First-principles data

Task: estimate the r2SCAN+rVV10 result for polar orthorhombic (Pca21) Hf0.75Zr0.25O2 with Gd on 6.25% of the cation sites and compensating vacancies on 1.56% of the O sites (stress-free, one quasi-random Hf23Zr7Gd2O63 cell, uniform polarization reversal through the tetragonal structure) (remark: the tetragonal structure is distorted; 4f levels left out).
Answer: average volume per cation in the transition-state structure 33.75 Å^3 and theoretical bandgap energy (at the transition state) 4.4 eV

Q: What does r2SCAN+rVV10 give for polar orthorhombic (Pca21) Hf0.5Zr0.5O2 with Ba on 3.12% of the cation sites and compensating vacancies on 1.56% of the O sites ((001) film at +1% biaxial strain, one quasi-random Zr16Hf15BaO63 cell, uniform polarization reversal with the polar and spacer layers swapping roles)?
A: The average volume per cation in the transition-state structure is 34.72 Å^3 and the theoretical bandgap energy (at the transition state) is 4.1 eV.

Task: estimate the r2SCAN+rVV10 result for polar orthorhombic (Pca21) Hf0.5Zr0.5O2 with Sr on 3.12% of the cation sites and compensating vacancies on 1.56% of the O sites ((001) film at -1% biaxial strain, one quasi-random Zr16Hf15SrO63 cell, lowest unconstrained path found for polarization reversal in 32 formula units).
Answer: average volume per cation in the transition-state structure 33.46 Å^3 and theoretical bandgap energy (at the transition state) 4.2 eV

Q: What does r2SCAN+rVV10 give for charge-compensated Gd-doped tetragonal Hf0.75Zr0.25O2 (P42/nmc) with Gd on 12.5% of cation sites and vacancies on 3.12% of O sites (stress-free, one quasi-random Hf21Zr7Gd4O62 cell) (remark: nearer to cubic than to tetragonal)?
A: The volume per cation is 33.62 Å^3.

Q: What does r2SCAN+rVV10 give for zinc blende AlN with Ti on 8.33% of the cation sites and C on 8.33% of the anion sites (stress-free, one quasi-random Al44Ti4C4N44 cell)?
A: The volume per cation is 21.29 Å^3.

Task: estimate the r2SCAN+rVV10 result for wurtzite GaN with Mg on 8.33% of the cation sites and Si on 8.33% of the cation sites ((0001) film at +2% biaxial strain, one quasi-random Ga40Mg4Si4N48 cell, lowest unconstrained path found for polarization reversal in 48 formula units).
Answer: average volume per cation in the transition-state structure 23.42 Å^3, lattice parameter ratio c/a of the transition-state structure 1.601 and theoretical bandgap energy (at the transition state) 2.0 eV

Q: What does r2SCAN+rVV10 give for planar-constrained hexagonal h-AlN with 16.7% of the cations replaced by Fe (stress-free, one quasi-random Al40Fe8N48 cell) (remark: an electronic state is unsure)?
A: The volume per cation is 19.81 Å^3, the ratio of lattice constants c/a is 1.253 and the total magnetization of the cell, spin only, initialized ferromagnetically is 38 μ_B.

Task: estimate the r2SCAN+rVV10 result for wurtzite GaN with 37.5% Mg and 12.5% Mo on the cation sublattice (stress-free, one quasi-random Ga24Mg18Mo6N48 cell).
Answer: volume per cation 24.38 Å^3, ratio of lattice constants c/a 1.577 and mean dimensionless internal parameter, u 0.3896

Q: What does r2SCAN+rVV10 give for antipolar orthorhombic (Pbca) Hf0.5Zr0.5O2 doped with 6.25 cat.% Tb, charge-compensated by oxygen vacancies on 1.56% of the O sites (stress-free, one quasi-random Hf15Zr15Tb2O63 cell)?
A: The volume per cation is 33.68 Å^3.

Q: What does r2SCAN+rVV10 give for C-doped Pca2₁ ZrO2 with C substituting on 1.56% of the anion sublattice and compensating O vacancies on 1.56% of O sites (stress-free, Zr32CO62 cell, uniform polarization reversal with oxygen crossing the cation planes, through Pbcm)?
A: The average volume per cation in the transition-state structure is 33.33 Å^3 and the theoretical bandgap energy (at the transition state) is 2.0 eV.

Q: What does r2SCAN+rVV10 give for Mg-doped, O-deficient Pca2_1 ZrO2 with Mg on 3.12% of cation sites and O vacancies on 1.56% (charge-compensating) plus 1.56% (uncompensated) of the O sites (stress-free, one quasi-random Zr31MgO62 cell, uniform polarization reversal through the tetragonal structure)?
A: The average volume per cation in the transition-state structure is 33.84 Å^3 and the theoretical bandgap energy (at the transition state) is 1.7 eV.

Q: What does r2SCAN+rVV10 give for polar orthorhombic (Pca21) HfO2 with Ag on 6.25% of the cation sites and compensating vacancies on 4.69% of the O sites (stress-free, one quasi-random Hf30Ag2O61 cell, lowest unconstrained path found for polarization reversal in 32 formula units)?
A: The average volume per cation in the transition-state structure is 33.41 Å^3 and the theoretical bandgap energy (at the transition state) is 3.1 eV.

Task: estimate the r2SCAN+rVV10 result for polar orthorhombic (Pca21) HfO2 with Ba on 6.25% of the cation sites and compensating vacancies on 3.12% of the O sites ((111) film at +2% biaxial strain, one quasi-random Hf30Ba2O62 cell, lowest unconstrained path found for polarization reversal in 32 formula units).
Answer: average volume per cation in the transition-state structure 34.37 Å^3 and theoretical bandgap energy (at the transition state) 4.4 eV

Task: estimate the r2SCAN+rVV10 result for polar orthorhombic (Pca21) HfO2 with Sc on 12.5% of the cation sites and compensating vacancies on 3.12% of the O sites ((111) film at -2% biaxial strain, one quasi-random Hf28Sc4O62 cell, lowest unconstrained path found for polarization reversal in 32 formula units).
Answer: average volume per cation in the transition-state structure 32.39 Å^3 and theoretical bandgap energy (at the transition state) 4.7 eV

Q: What does r2SCAN+rVV10 give for antipolar orthorhombic (Pbca) Hf0.5Zr0.5O2 (clamped to the polar phase's (101) plane at -3% biaxial strain, in its own lowest orientation, one quasi-random Hf16Zr16O64 cell)?
A: The volume per cation is 32.24 Å^3 and the mean biaxial stress (tension positive) is -11.9 GPa.

Task: estimate the r2SCAN+rVV10 result for tetragonal Hf0.5Zr0.5O2:Y,W (P42/nmc, 6.25% Y and 3.12% W relative to all cations) (stress-free, one quasi-random Zr15Hf14Y2WO64 cell).
Answer: volume per cation 33.57 Å^3